First-principles data

transition-state theory on r2SCAN+rVV10 predicts that a single Mo adatom on Cu(100) with Ag in a quarter of its top layer (remark: not checked against measurements; the search for paths was incomplete; the adatom is metastable, as it's lower once it enters or rearranges the surface; a saddle lies slightly off the traced path; the added element's arrangement is assumed; the prefactor is assumed, and may be tenfold off) has a rate per path of exchange with a surface atom (25 °C) of 8.9 s⁻¹, a rate per path of exchange with a surface atom (100 °C) of 1900 s⁻¹, a rate per path of exchange with a surface atom (250 °C) of 860000 s⁻¹ and a rate per path of exchange with a surface atom (400 °C) of 2.5e+07 s⁻¹. transition-state theory on RPBE with r2SCAN+rVV10's prefactor gives a single Mo atom adsorbed on W(100) (remark: the same calculation in r2SCAN+rVV10 missed its lab check on barriers; the prefactor is assumed, and may be tenfold off) a rate per path of exchange with a surface atom (25 °C) of 5e-25 s⁻¹, a rate per path of exchange with a surface atom (100 °C) of 1.4e-17 s⁻¹, a rate per path of exchange with a surface atom (250 °C) of 4e-09 s⁻¹ and a rate per path of exchange with a surface atom (400 °C) of 0.00020 s⁻¹. transition-state theory on PBEsol gives a homoepitaxial Mo adatom on Mo(100) (remark: the same calculation in r2SCAN+rVV10 missed its lab check on barriers; probably depends on the cell's size; the prefactor is assumed, and may be tenfold off) a rate per path of exchange with a surface atom (25 °C) of 3.1e-14 s⁻¹, a rate per path of exchange with a surface atom (100 °C) of 5.3e-09 s⁻¹, a rate per path of exchange with a surface atom (250 °C) of 0.0048 s⁻¹ and a rate per path of exchange with a surface atom (400 °C) of 9.7 s⁻¹. transition-state theory on r2SCAN+rVV10 with PBEsol's prefactor gives the Cu monomer on Ta(110) with a quarter of the first-layer atoms replaced by Co (remark: not checked against measurements; the slab's magnetism may be an artefact; the added element's arrangement is assumed; the prefactor is assumed, and may be tenfold off) a rate per path of exchange with a surface atom (25 °C) of 0.24 s⁻¹, a rate per path of exchange with a surface atom (100 °C) of 98 s⁻¹, a rate per path of exchange with a surface atom (250 °C) of 93000 s⁻¹ and a rate per path of exchange with a surface atom (400 °C) of 4.2e+06 s⁻¹. transition-state theory on r2SCAN+rVV10 with RPBE's prefactor gives an isolated Co adatom on Co(0001) with 0.25 ML of In substituted into the surface layer (remark: not checked against measurements; the adatom is metastable, as it's lower once it enters or rearranges the surface; the added element's arrangement is assumed; the prefactor is assumed, and may be tenfold off) a rate per path of exchange with a surface atom (25 °C) of 2.4e-11 s⁻¹, a rate per path of exchange with a surface atom (100 °C) of 1.1e-06 s⁻¹, a rate per path of exchange with a surface atom (250 °C) of 0.22 s⁻¹ and a rate per path of exchange with a surface atom (400 °C) of 200 s⁻¹.